Compound, System, Functional, Remark, Result
clean Cu(111), "reaction HfCp(NMe2)3 → Hf(C5H5)(NMe2)2* + NMe2* (HfCp(NMe2)3 = (cyclopentadienyl)tris(dimethylamido)hafnium) at a full inhibitor layer of (dimethylamino)dimethyl(octyl)silane (bound by SiMe2(nOct)(NMe2) → SiC12H28N* + ½ H2; 1.3 per nm²), surface cell area 1.48 nm²", optB88-vdW//r2SCAN+rVV10, not checked against measurements, "reaction energy with the products still adsorbed, referenced to the separated reactants 1.37 eV"
amorphous HfO2 surface with 6.7 F atoms per nm², "reaction [C4H9S]* + Ru(tmm)(CO)3 → [C4H9S]Ru(tmm)(CO)2* + CO (Ru(tmm)(CO)3 = tricarbonyl(trimethylenemethane)ruthenium) at a full inhibitor layer of butanethiol (bound by BuSH + F* → C4H9S* + HF; 4.2 per nm²), less one molecule per cell,, surface cell area 1.19 nm²", ωB97M-V//r2SCAN+rVV10, not checked against measurements; one patch of a glass that a learned potential made; the slab has a lower form, "reaction energy with the products still adsorbed, referenced to the separated reactants 0.45 eV"
clean Ru(0001), "reaction AlH3(NMe3) → AlH2(NMe3)* + H* (AlH3(NMe3) = trihydrido(trimethylamine)aluminium) at a full inhibitor layer of butanethiol (bound by BuSH → C4H9S* + ½ H2; 5.7 per nm²), less one molecule per cell,, surface cell area 1.57 nm²", r2SCAN+rVV10, not checked against measurements; other bonds change too, "reaction energy with the products still adsorbed, referenced to the separated reactants -2.12 eV"
bare TiN(100) surface, "reaction GaMe3 → GaMe2* + Me* (GaMe3 = trimethylgallium) at a full inhibitor layer of aniline (bound by aniline → C6H6N* + ½ H2; 4.5 per nm²), less one molecule per cell,, surface cell area 1.78 nm²", rev-vdW-DF2//r2SCAN+rVV10, not checked against measurements, "reaction energy with the products still adsorbed, referenced to the separated reactants -0.17 eV"
"native oxide of molybdenum, modeled as amorphous MoO3 with 4.1 OH per nm²", "reaction O-H* + Ru(tmm)(CO)3 → O-Ru(CO)3(tmm·H)* (Ru(tmm)(CO)3 = tricarbonyl(trimethylenemethane)ruthenium) at a full inhibitor layer of ethanol (bound by EtOH + OH* → C2H5O* + H2O; 3.4 per nm²), less one molecule per cell,, surface cell area 1.46 nm²", optB88-vdW//r2SCAN+rVV10, not checked against measurements; one patch of a glass that a learned potential made, "reaction energy with the products still adsorbed, referenced to the separated reactants -1.45 eV"
amorphous SiO2 with 4.1 OH per nm², "reaction [C2H3O2]* + Mo(MeCp)(CO)2(NO) → [C2H3O2]Mo(MeCp)(CO)(NO)* + CO (Mo(MeCp)(CO)2(NO) = dicarbonyl(methylcyclopentadienyl)(nitrosyl)molybdenum) at a full inhibitor layer of acetic acid (bound by AcOH + OH* → C2H3O2* + H2O; 3.4 per nm²), 1.45 nm² cell", rev-vdW-DF2//r2SCAN+rVV10, not checked against measurements; one patch of a glass that a learned potential made; the slab has a lower form, "reaction energy with the products still adsorbed, referenced to the separated reactants 0.81 eV; reaction energy from the separated reactants to the separated products 1.00 eV"
clean W(110), "reaction MoCp2H2 → C10H11Mo* + H* (by C-H scission; MoCp2H2 = bis(cyclopentadienyl)dihydridomolybdenum) at a full inhibitor layer of aniline (bound by aniline → C6H6N* + ½ H2; 2.7 per nm²), surface cell area 1.48 nm²", rev-vdW-DF2//r2SCAN+rVV10, "not checked against measurements; the inhibitors move aside, over an unknown barrier", "reaction energy with the products still adsorbed, referenced to the separated reactants -0.10 eV"
non-crystalline Al2O3 with 7.2 surface OH groups per square nanometer, "reaction C4H7O2* + H2 → nPrCOOH + H* at a full inhibitor layer of butanoic acid (bound by nPrCOOH + OH* → C4H7O2* + H2O; 4.5 per nm²), surface cell area 1.11 nm²", optB88-vdW//r2SCAN+rVV10, r2SCAN+rVV10 missed its lab check on layers' densities and losses; one patch of a glass that a learned potential made; the reference surface relaxed to a lower form; the slab has a lower form, "reaction energy with the products still adsorbed, referenced to the separated reactants 1.28 eV; reaction energy from the separated reactants to the separated products 2.32 eV; desorption energy E_des of the gas-phase product 1.04 eV"